- cubic indium sesquioxide, pair made of substitutional zinc on the indium site and substitutional silicon on the indium site, charge +1, spin 1/2, on the In site with 6 O at a mean 2.19 Å and the In site with 6 O at a mean 2.19 Å, about C1 symmetry, nucleus: O with 1 Si at 1.65 Å and 1 In at 2.33 Å, 2.23 Å from the atom with the most spin: HSE06 (remark: a lower, rearranged state exists) ¹⁷O A-tensor eigenvalue of smallest magnitude 19.9 MHz, intermediate-magnitude principal value of the ¹⁷O hyperfine tensor 20.4 MHz, largest-magnitude principal value of the ¹⁷O hyperfine tensor -186 MHz, A_iso^core(¹⁷O) 58.7 MHz
- 3C-carborundum (#216), pair made of substitutional oxygen on the carbon site and a carbon-on-silicon antisite defect, 3C polytype, charge +1, spin 1/2, about C3v symmetry, nucleus: O with 3 Si at 1.84 Å, part of the defect, 2.77 Å from the atom with the most spin: HSE06 ¹⁷O A-tensor eigenvalue of smallest magnitude -43.5 MHz, intermediate-magnitude principal value of the ¹⁷O hyperfine tensor -43.5 MHz, largest-magnitude principal value of the ¹⁷O hyperfine tensor -46.1 MHz, A_iso^core(¹⁷O) -0.44 MHz
- α-quartz silicon(IV) oxide, substitutional iridium on the silicon site, charge -2, spin 1/2, about C1 symmetry, nucleus: O with 2 Si at 1.59 to 1.64 Å, 4.35 Å from the atom with the most spin: HSE06 ¹⁷O A-tensor eigenvalue of smallest magnitude -1.73 MHz, intermediate-magnitude principal value of the ¹⁷O hyperfine tensor -1.89 MHz, largest-magnitude principal value of the ¹⁷O hyperfine tensor -3.20 MHz, A_iso^core(¹⁷O) 0.22 MHz
- baddeleyite-type hafnium dioxide, pair made of substitutional yttrium on the hafnium site and substitutional magnesium on the hafnium site, charge 0, spin 1/2, about C1 symmetry, nucleus: O with 3 Hf at 2.05 to 2.14 Å, 3.28 Å from the atom with the most spin: HSE06 ¹⁷O A-tensor eigenvalue of smallest magnitude -2.44 MHz, intermediate-magnitude principal value of the ¹⁷O hyperfine tensor -2.58 MHz, largest-magnitude principal value of the ¹⁷O hyperfine tensor -40.4 MHz, A_iso^core(¹⁷O) 10.6 MHz
- α-aluminium oxide (#167), pair made of substitutional zinc on the aluminum site and substitutional silicon on the aluminum site, charge -1, spin 1/2, about C1 symmetry, nucleus: O with 1 Si at 1.74 Å and 3 Al at 1.89 to 2.08 Å, 1.74 Å from the atom with the most spin: HSE06 (remark: this charge is never the stable one) ¹⁷O A-tensor eigenvalue of smallest magnitude -97.5 MHz, intermediate-magnitude principal value of the ¹⁷O hyperfine tensor -98.1 MHz, largest-magnitude principal value of the ¹⁷O hyperfine tensor -122 MHz, A_iso^core(¹⁷O) 4.29 MHz
- monoclinic indium gallium zinc oxide (InGaZnO4) (#10), pair made of substitutional nitrogen on the oxygen site and substitutional nitrogen on the oxygen site, Ga and Zn ordered in rows, charge -1, spin 1/2, on the O site with 2 Ga and 2 Zn at a mean 2.03 Å and the O site with 2 Ga and 2 Zn at a mean 2.03 Å, about C1 symmetry, nucleus: O with 1 Ga at 1.84 Å and 2 Zn at 1.92 to 2.02 Å, 2.83 Å from the atom with the most spin: HSE06 ¹⁷O A-tensor eigenvalue of smallest magnitude -5.30 MHz, intermediate-magnitude principal value of the ¹⁷O hyperfine tensor -5.44 MHz, largest-magnitude principal value of the ¹⁷O hyperfine tensor -26.1 MHz, A_iso^core(¹⁷O) 5.54 MHz
- hafnium zirconate (HfZrO4) (#7), pair made of substitutional titanium on the hafnium site and substitutional nitrogen on the oxygen site, polar orthorhombic phase, Hf and Zr in alternate (001) planes, charge 0, spin 1/2, on the O site with 2 Hf and 1 Zr at a mean 2.11 Å, about C1 symmetry, nucleus: O with 1 Hf at 2.10 Å, 2 Zr at 2.10 to 2.23 Å and 1 Ti at 2.32 Å, 2.69 Å from the atom with the most spin: HSE06 (remark: this charge is never the stable one) ¹⁷O A-tensor eigenvalue of smallest magnitude -12.8 MHz, intermediate-magnitude principal value of the ¹⁷O hyperfine tensor -13.0 MHz, largest-magnitude principal value of the ¹⁷O hyperfine tensor -31.4 MHz, A_iso^core(¹⁷O) 4.80 MHz
- magnesium monoxide (MgO), pair made of a magnesium vacancy and substitutional gallium on the magnesium site, charge 0, spin 1/2, about Cs symmetry, nucleus: O with 6 Mg at 2.08 to 2.14 Å, 2.93 Å from the atom with the most spin: HSE06 (remark: HSE06, which gave the structure, may spread the hole too far) ¹⁷O A-tensor eigenvalue of smallest magnitude 3.00 MHz, intermediate-magnitude principal value of the ¹⁷O hyperfine tensor 3.02 MHz, largest-magnitude principal value of the ¹⁷O hyperfine tensor -14.0 MHz, A_iso^core(¹⁷O) 4.58 MHz
- monoclinic gallia, pair made of substitutional magnesium on the gallium site and substitutional iron on the gallium site, charge -1, spin 5/2, on the Ga site with 6 O at a mean 2.00 Å and the Ga site with 6 O at a mean 2.00 Å, about C1 symmetry, nucleus: O with 2 Ga at 1.84 to 1.97 Å, 1 Fe at 2.07 Å and 1 Mg at 2.14 Å, 2.07 Å from the atom with the most spin: HSE06 ¹⁷O A-tensor eigenvalue of smallest magnitude -8.12 MHz, intermediate-magnitude principal value of the ¹⁷O hyperfine tensor -8.77 MHz, largest-magnitude principal value of the ¹⁷O hyperfine tensor -16.2 MHz, A_iso^core(¹⁷O) 2.17 MHz
- monoclinic zirconium oxide (#14), pair made of the oxygen self-interstitial and substitutional titanium on the zirconium site, charge -1, spin 1/2, about C1 symmetry, nucleus: O with 2 O at 2.04 to 2.34 Å and 3 Zr at 2.13 to 2.32 Å, part of the defect and with the most spin: HSE06 (remark: this charge is never the stable one) ¹⁷O A-tensor eigenvalue of smallest magnitude 36.5 MHz, intermediate-magnitude principal value of the ¹⁷O hyperfine tensor 37.2 MHz, largest-magnitude principal value of the ¹⁷O hyperfine tensor -249 MHz, A_iso^core(¹⁷O) 83.6 MHz
- hafnon (hafnium(IV) silicate), pair made of substitutional phosphorus on the silicon site and substitutional nitrogen on the oxygen site, charge +1, spin 1/2, about Cs symmetry, nucleus: O with 1 P at 1.54 Å and 2 Hf at 2.18 to 2.42 Å, 2.42 Å from the atom with the most spin: HSE06 ¹⁷O A-tensor eigenvalue of smallest magnitude 3.74 MHz, intermediate-magnitude principal value of the ¹⁷O hyperfine tensor 4.21 MHz, largest-magnitude principal value of the ¹⁷O hyperfine tensor -6.74 MHz, A_iso^core(¹⁷O) 2.83 MHz
- A-type lanthanum(III) oxide, pair made of an oxygen vacancy and substitutional zirconium on the lanthanum site, charge -2, spin 3/2, on the O site with 4 La at a mean 2.39 Å, about C3v symmetry, nucleus: O with 5 La at 2.44 to 2.80 Å, 5.24 Å from the atom with the most spin, mean of 3 alike: HSE06 ¹⁷O A-tensor eigenvalue of smallest magnitude 0.80 MHz, intermediate-magnitude principal value of the ¹⁷O hyperfine tensor 0.88 MHz, largest-magnitude principal value of the ¹⁷O hyperfine tensor 1.29 MHz, A_iso^core(¹⁷O) -0.18 MHz